compound	symmetry	functional	result
In3Br2I	P-6m2	DFT-PBEsol	mass density 4.912 g/cc; nearest-neighbor distance averaged over all atoms 3.273 angstrom; a 4.449 angstrom; lattice constant c 12.45 angstrom; average of the 6 shortest interatomic distances from the In site 3.303 angstrom
CaSnO2	P4mm	DFT (LDA)	volume per atom 16.5 Å^3/atom